YF<sub>3</sub>(010) + 1 YF<sub>3</sub> unit, reaction YCl2* + F* + HCl(g) → YCl3* + HF(g) at the added Y atom (originally bonded to 6 F), 1.66 nm^2 surface supercell | rev-vdW-DF2//r²SCAN+rVV10 (remark: not checked against measurements; a state may be metastable) | ΔE<sub>uptake</sub> of the ligand: 0.30 eV
amorphous InGaZnO_x (In/Ga/Zn molar ratio 2/3/1), O atom (bonded to 1 In, 1 Ga and 1 Zn; 3.07 Å from the defect) at interstitial H (charge -1; as H on metal; nearest metals Zn at 1.6 Å, Zn at 1.8 Å, In at 2.6 Å, Ga at 3.1 Å and Ga at 3.4 Å) | DFT (r2SCAN) (remark: not checked against measurements; a learned potential made the glass; usually not the lowest form at this charge; includes a lasting rearrangement of the glass; without the cell's charged background, about 0.2 eV higher per unit of positive charge; with the core hole its sign may differ) | ΔE<sub>B</sub>(O 1s, initial state) with respect to the pristine-film O average: -0.01 eV | initial-state O 1s core-level shift (CLS) from the same atom's binding energy in the pristine structure: 0.03 eV
non-crystalline Hf<sub>2</sub>Si<sub>2</sub>O<sub>5</sub>N<sub>2</sub>, one H2O molecule, at one cell's bottleneck, in a ring of 3 Hf, 2 Si, 1 N and 4 O atoms, centred 1.84 Å from the nearest atom of the undisturbed glass, closest contact H to O 1.45 Å | PBE0-D3(BJ) on r²SCAN+rVV10 geometries (remark: not checked against measurements; a learned potential made the glass; for the intact gas, which may also react with the glass) | permeation barrier (highest point on the lowest-barrier path through the glass, relative to the free gas): 1.50 eV | diffusion barrier (highest point on the lowest-barrier path through the glass, relative to the lowest-energy site): 2.75 eV
amorphous InGaZnO_x (In/Ga/Zn molar ratio 1/4/1), O atom (bonded to 2 Ga and 1 Zn; 3.68 Å from the defect) at interstitial H (charge +1; as a hydroxyl; nearest metals Ga at 2.4 Å, In at 2.7 Å, Ga at 3.0 Å, Zn at 3.1 Å and Ga at 3.4 Å) | DFT (r2SCAN) (remark: not checked against measurements; a learned potential made the glass; without the cell's charged background, about 0.2 eV higher per unit of positive charge; with the core hole its sign may differ) | ΔE<sub>B</sub>(O 1s, initial state) with respect to the pristine-film O average: -0.33 eV | initial-state O 1s core-level shift (CLS) from the same atom's binding energy in the pristine structure: -0.02 eV
V2N [P-31m], Na migration by the vacancy mechanism, on V's site, paired with a vacancy of V | PBEsol on r²SCAN geometries (remark: the same calculation in r2SCAN missed its lab check) | activation energy of diffusion at a fixed vacancy concentration: 2.42 eV
(La, Li) co-doped BaZrO<sub>3</sub> perovskite (1 La and 1 Li on Ba sites per 8 f.u.), most stable configuration found, stress-free, Pm symmetry, pseudocubic setting (a ≤ b ≤ c) | r²SCAN+rVV10 (remark: not checked against measurements; the cell is polar, so this may be a frozen ferroelectric's response; includes local shifts around the defects) | P<sub>ionic</sub> from formal oxidation states: 6.8 μC/cm2
α-aluminium oxide, zirconium at the aluminum position neighboring an interstitial hydrogen atom, charge -1, spin 1/2, about C1 symmetry, nucleus: Al with 6 O at 1.83 to 1.98 Å, 3.66 Å from the atom with the most spin | PBEsol on HSE06 geometries (remark: the isotropic part lacks core polarization) | a<sub>iso</sub>(²⁷Al): 13.5 MHz | ²⁷Al dipolar hyperfine coupling b (A<sub>∥</sub> = a<sub>iso</sub> + 2b): 0.64 MHz
the gas-phase protolysis Cu(hfac)(cod) + HI → Cu(cod)I + Hhfac, Hhfac: hexafluoroacetylacetone (enol), cod: 1,5-cyclooctadiene, hfac: hexafluoroacetylacetonate | PBE0-D3(BJ)//ωB97X-D3(BJ) (remark: the same calculation in ωB97M-V missed its lab check on transition metals' reaction enthalpies) | enthalpy change of the reaction at 298 K: -17.6 kJ/mol
amorphous La2Si2O7, reaction La-O + CH3OH → La-OCH3 + H-O of one molecule with one La-O bond, at one 2.16 Å bond picked for a low transition state and for a low product, with the attacked La bonded to 6 O, and the leaving O to 3 La at angles of 127° and 138° to the bond | r²SCAN+rVV10 (remark: barely checked against measurements; a learned potential made the glass; other bonds change too; probably about 0.2 eV too low, to judge by coupled cluster on molecules; the search is unsure in glasses with a metal; the attacked bond doesn't fully break) | E(TS) − E(free molecule) − E(empty glass): -0.34 eV
gas-phase dissociation BCpMe2 → BCpMe + CH3 | CCSD(T)//ωB97X-D3(BJ) (remark: not checked against measurements) | bond strength (BDE, 0 K): 4.16 eV
Si vacancy near the HfO<sub>2</sub>/Si(001) interface, 3.0 Å into the Si from interface 2, the lower (001) face of Si against HfO2, at a site bonded to 4 Si, Fermi level at the VBM of Si, against Si | HISS (remark: one site in one model; a nearby site is lower; a lower state of another sort isn't counted; not converged with the cell's size; not checked against measurements) | E^f (q = +1): 3.59 eV
CH3CH(CH3)CH3 adsorbed on Al/Ru-terminated RuAl(110) | optB88-vdW//rev-vdW-DF2 (remark: the same calculation in rev-vdW-DF2 missed its lab check on binding energies) | adsorption free energy in the harmonic approximation at 200 °C and 10 Pa: 0.45 eV | adsorption free energy in the harmonic approximation at 300 °C and 10 Pa: 0.68 eV | adsorption free energy in the harmonic approximation at 400 °C and 10 Pa: 0.90 eV
activated complex through which GeCl(CH<sub>3</sub>)<sub>3</sub> and Al(CH<sub>3</sub>)<sub>3</sub> exchange ligands in the gas phase to form Ge(CH<sub>3</sub>)<sub>4</sub> and Al(CH<sub>3</sub>)<sub>2</sub>Cl, singlet pathway | ωB97X-D3(BJ) | r_Ge–Cl (breaking bond): 2.58 Å | Mayer bond order of the breaking Ge–Cl bond: 0.42 | r_Al–C (breaking bond): 2.05 Å | Mayer bond order of the breaking Al–C bond: 0.74 | distance between the Ge and C atoms of the bond being made: 2.62 Å | BO_Mayer(Ge–C) of the forming bond: 0.32
(100) surface of Si<sub>0.5</sub>Ge<sub>0.5</sub> with each dimer capped by OH at silicon and H at germanium, the groups alternating sides along the row, O atom (bonded to 2 Si of the surface) of reacted N2O (split into N2 (with no bond to the surface) and O (on Si)), areal coverage of 0.82 per square nanometer | HSE06 ΔSCF on r²SCAN+rVV10 geometries (remark: not checked against measurements; one random arrangement of the alloy; other products may be lower) | O 1s core-level shift (CLS) from the line of O bound to N in gas-phase N<sub>2</sub>O: -6.11 eV
one Cl atom on free-standing graphene with a divacancy whose 4 rim atoms are replaced by N and O in turn, at the transition state for passing through | RPBE-D3(0) on r²SCAN+rVV10 geometries (remark: bonds of the sheet break open) | net spin moment: 0.00 μB
amorphous InZnO_x (In/Zn = 1/3), O atom (bonded to 1 In and 3 Zn at 1.97 to 2.20 Å), pristine, quenched model 6 | r²SCAN with semicore states (remark: such values missed their lab check; a learned potential made the glass) | NQCC C_Q for ¹⁷O: -2.43 MHz